Within r²SCAN+rVV10, the reaction Hf-O + HBr → Hf-Br + H-O of one molecule with one Hf-O bond in amorphous HfO2 (at one 2.08 Å bond picked for a low product, with the attacked Hf bonded to 6 O, and the leaving O to 3 Hf at angles of 111° and 139° to the bond, in the product) (remark: a learned potential made the glass; other bonds change too; the molecule falls apart with no barrier) is found to have a Bader charge of the attacked Hf of 2.62 e, a Bader charge of the leaving O of -1.35 e, a Bader charge of the molecule's Br of -0.64 e and a Bader charge of the transferred H of 0.64 e.